First-principles data

Task: estimate the r2SCAN+rVV10//rev-vdW-DF2 result for ring adsorbate cyclo[CH2CH2CH2CH2CH2CH2CH2CH2] on θ-CuAl2(101) (Al/Cu-terminated) (remark: the same calculation in rev-vdW-DF2 missed its lab check on binding energies).
Answer: harmonic Gibbs free energy of adsorption at 10 Pa and 200 °C 0.71 eV, harmonic Gibbs free energy of adsorption at 10 Pa and 300 °C 0.95 eV and harmonic Gibbs free energy of adsorption at 10 Pa and 400 °C 1.19 eV

Task: estimate the r2SCAN+rVV10//rev-vdW-DF2 result for Al(Me-amd)I2 adsorption on the Al/Ni-terminated (110) surface of NiAl (Me-amd: N,N'-dimethylacetamidinate) (remark: the same calculation in rev-vdW-DF2 missed its lab check on binding energies; some starts fell apart, so it may be short-lived).
Answer: harmonic Gibbs free energy of adsorption at 10 Pa and 200 °C -0.26 eV and harmonic Gibbs free energy of adsorption at 10 Pa and 300 °C 0.08 eV

Q: What does r2SCAN+rVV10//rev-vdW-DF2 give for Al(C2H5)2F adsorbed on Al/Ru-terminated RuAl(110) (remark: the same calculation in rev-vdW-DF2 missed its lab check on binding energies; the slab's lower magnetic state isn't used)?
A: The harmonic Gibbs free energy of adsorption at 10 Pa and 200 °C is -0.90 eV, the harmonic Gibbs free energy of adsorption at 10 Pa and 300 °C is -0.60 eV and the harmonic Gibbs free energy of adsorption at 10 Pa and 400 °C is -0.30 eV.

Task: estimate the optB88-vdW//rev-vdW-DF2 result for CH3NCHC(CH2)OH adsorbed on Ni/Si-terminated NiSi(010) (axes b < a < c) (remark: the same calculation in rev-vdW-DF2 missed its lab check on binding energies).
Answer: harmonic Gibbs free energy of adsorption at 10 Pa and 200 °C -1.21 eV, harmonic Gibbs free energy of adsorption at 10 Pa and 300 °C -0.90 eV and harmonic Gibbs free energy of adsorption at 10 Pa and 400 °C -0.60 eV